Computed values

[HSE06] monoclinic hafnium dioxide, H_i-Mg_Hf: Eb (Mg_Hf[−2] + H_i[+1] → (Mg_Hf–H_i)[−1], positive means attraction) = 1.08 eV, Eb (Mg_Hf[−2] + H_i[−1] → (Mg_Hf–H_i)[−3], positive means attraction) = -0.25 eV